r²SCAN on HSE06 geometries predicts that C on O's site next to N on O's site in alpha-Al2O3 [R-3c] (charge +1, spin 1, about C1 symmetry) (remark: the ground state is unsure) has a net spin on all the Al atoms of 0.30 electrons, a net spin on all the C atoms of 1.03 electrons, a net spin on all the N atoms of 0.37 electrons and a net spin on all the O atoms of 0.29 electrons.